DFT results

Fe2Co3Pt3 [P4mm, no. 99], under uniaxial strain of +1% in the [100] direction, other dimensions fixed by DFT-LDA → near-Fermi-level density of states (DOS, window half-width ≈ 0.2 eV) 0.892 states/eV per atom, electron spin polarization in an energy window around EF -30.19 %, maximum local spin moment 2.936 μ_B
1T-vanadium(IV) sulfide, lattice parameters set to CrS2 values by rVV10 → calculated bandgap 0.00 eV
ordered CuI0.25Cl0.75 [P-43m, no. 215], (111) in-plane biaxial strain of -3%, no out-of-plane cell relaxation by PBE0 (remark: doubtful: the pseudopotential, basis or grid may have caused an error) → calculated bandgap 2.43 eV
ordered K0.25Cs0.75Br0.25I0.25Cl0.5 [P4/mmm, no. 123], +1.5% [001]/[100] shear strain by GGA-PBEsol → average nearest-neighbor distance 3.480 Å, minimum first-shell coordination distance d_min of Cl 3.480 Å, maximum first-shell Cl–neighbour separation r_max 3.584 Å
MgCdZn2S4 [P3m1], -2% uniaxial strain along [0001] by GGA-PBEsol → mean atomic volume 21.6 Å³/atom
SrSbP [P4/nmm], +2.4% biaxial strain in the (001) plane, other dimensions held by r2SCAN meta-GGA → E_strain 11.98 meV/atom, mean in-plane normal stress in the tension-positive convention 2.622 GPa
CuAu-I ordered In0.5Ga0.5As [P-4m2, no. 115], +0.75% (001) biaxial strain by GGA-PBE → perpendicular strain ε⊥ along the (001) normal -0.713 %
ordered Ta0.25Nb0.75S2 [P-6m2, no. 187] by PET-OMat-S (machine-learned potential) (remark: doubtful: it includes the strain energy of another functional's geometry) → formation enthalpy -1.02 eV atom⁻¹